First-principles data

| Formula | Symmetry | Method | Remark | Energy of mixing from Ti4NiCu and Ti4NiAg in the P4/mmm structure [meV/atom] |
|---|---|---|---|---|
| Ti$_8$Ni$_2$CuAg | I4/mmm, no. 139 | vdW-DF-cx | doubtful: it includes the strain energy of another functional's geometry | 11.19 |